Q: What does HSE06 on r2SCAN geometries give for an In atom (bonded to 5 O; 3.87 Å from the defect) at interstitial H (charge -1; as H on metal; nearest metals Ga at 1.7 Å, Zn at 1.7 Å, Ga at 3.0 Å, In at 3.3 Å and Ga at 3.4 Å) in amorphous InGaZnO4 (remark: such values missed their lab check, which had only other elements; a learned potential made the glass; the structure isn't a minimum in HSE06; usually not the lowest form at this charge)?
A: The ¹¹⁵In quadrupole coupling C_Q (eQV_zz/h) is -248 MHz.